Simulation summary

Within PBE+U, glaserite-type V2YRb3O8 is found to have a net magnetic moment of 0.00 μB per atom.

TaMn2Al (Fm-3m) was studied in PBEsol (remark: without LO-TO splitting), where its highest zone-center phonon frequency equals 348 cm⁻¹.

Within GFN1-xTB (tight binding), wurtzite InAs (+2.25% [1-100]/[11-20] shear strain) is found to have a lowest optical phonon at the zone centre (negative if imaginary) of 13.10 cm⁻¹.

Al3PAs2 (Imm2) was studied in PBEsol, where its bulk modulus equals 77 GPa.

Zn2VGe (P4/mmm) was studied in SevenNet-0 (machine-learned potential) (remark: doubtful: it relaxed to a cell whose proportions differ from the given one's by over 8%), where its elastic constant C44 equals 24.05 GPa and its Poisson's ratio (Hill average) equals 0.401.

WCd2GeO6 (R3) was studied in PBE, where its formation energy equals -1.47 eV per atom.

β-TeO3 was studied in PBE0@PBE, where its calculated smallest direct gap equals 3.116 eV.

Within PBE, Al3GaPAs3 (R3m) (ε_biax = +2% in the (0001) plane) is found to have a mean electron effective mass of 0.08 electron masses.

KB2C6 (Amm2) (uniaxial strain ε = +1.5% along [010]) was studied in PBE, where its lattice constant a equals 5.469 Å, its lattice constant b equals 5.188 Å, its lattice constant c equals 9.006 Å, its density equals 1.726 g/cm³, its mean distance to the nearest neighbour equals 1.643 Å and its shortest distance from B to its first shell of neighbours equals 1.525 Å.

YLaAl2O6 (P21/c) was studied in LAK (remark: doubtful: it includes the strain energy of another functional's geometry), where its formation energy equals -3.44 eV per atom.

MgCu5O6 (Cm) was studied in MACE-MPA-0 (machine-learned potential), where its lowest optical phonon at the zone centre (negative if imaginary) equals 61.73 cm⁻¹.

Within MACE-MPA-0 (machine-learned potential), NiRu2 (P-3m1) is found to have a volume of 13.2 Å³ per atom.

NiCo2Ir (P-6m2) was studied in PET-OMat-S (machine-learned potential), where its formation energy equals 0.06 eV per atom.

Within PBEsol, Al2GaScN4 (Pm) (+4.5% (010) biaxial strain, out-of-plane dimension fixed) (remark: without LO-TO splitting) is found to have a highest zone-center phonon frequency of 651 cm⁻¹.

Within PET-OMAD-S (machine-learned potential), an ultrathin sheet of MoSe2 (biaxial strain ε∥ = +1.5%) (remark: without LO-TO splitting) is found to have a highest zone-center phonon frequency of 350 cm⁻¹.

Within PBE+D3(BJ), ZrWS4 (P-6m2) (+2% biaxial strain in the (0001) plane, other dimensions held) (remark: doubtful: the average over energy may be far from the value at the Fermi level itself, and can even change the other way) is found to have a density of states within about 0.2 eV of the Fermi level of 0.202 states/eV per atom.

Al3MgB8 (C2/m) was studied in optB88-vdW (remark: doubtful: it includes the strain energy of another functional's geometry), where its formation energy equals -0.11 eV per atom.

Fe6ZrGe6 (P6/mmm) (+1.5% [1-100]/[11-20] shear strain) was studied in PBE, where its net magnetic moment equals 0.86 μB per atom.

Within MS2, CdIn2HfO6 (P-6m2) is found to have a density of states within about 0.2 eV of the Fermi level of 0.104 states/eV per atom.

antiperovskite InNi3N was studied in PBEsol (remark: doubtful), where its density of states at the Fermi level equals 0.386 states/eV per atom.

SnCaSe2 (R-3m) (ε_biax = +1.5% in the (11-20) plane) was studied in SevenNet-l3i5 (machine-learned potential), where its energy relative to the unstrained cell equals 2.952 meV/atom and its mean in-plane stress, positive in tension equals 1.113 GPa.

Within HSE06, ordered In1.5Ga0.5O3 (R3) is found to have a calculated smallest direct gap of 3.058 eV.

Mg2Zn5O7 (Cm) was studied in SevenNet-0 (machine-learned potential), where its lowest optical phonon at the zone centre (negative if imaginary) equals 86.99 cm⁻¹.

SnHf2SiO8 (I-4m2) (uniaxial strain ε = +1.2% along [110]) was studied in PBE, where its mean transverse strain equals -0.438 %.